- (100) AlAgLi₂N₂ surface (Pmn2₁, #31), 8.0 Å thick layer: HSE06@PBE (remark: doubtful: the cells may differ in a second way, such as a distortion that only some of them made, so their differences needn't come from the stated change) electron affinity 2.2 eV
- InS (P-6m2, #187), sheet, 2L: r2SCAN+D3(BJ) electron affinity 4.5 eV
- SnSSe (P2/m, #10), sheet, 2L: PBE0 electron affinity 4.8 eV
- HgMgTe2 (R3m), (11-20) surface, 9.2 Å film: HSE06@PBE electron affinity 3.8 eV